Compound & Case & Method & Remark & Band position (harmonic approximation) [cm^-1] \\
\hline
amorphous SiO2 with 4.1 OH per nm² & loss peak (mostly the antisymmetric deformation of CH3 bonded to N) in the infrared difference spectrum (after less before, reacting groups only, field normal to the surface, 20 cm-1 line width) of the step O-H* + (O)2Hf(NEtMe)2* → (O)3Hf(NEtMe)* + HNEtMe (earlier: Hf(NEtMe)4 binds at O-H and loses NEtMe as HNEtMe, then the grafted group loses NEtMe as HNEtMe to another O-H), 1.5 nm² cell & r2SCAN+rVV10 & such values missed their lab check in r2SCAN+rVV10; one small patch, and a learned potential made the glass; the product may have lower forms & 1463 \\